compound  symmetry  method  remark  formation energy per atom [eV atom⁻¹]
CaBe2CS  P3m1  DFT-PBEsol  doubtful: it includes the strain energy of another functional's geometry  -0.56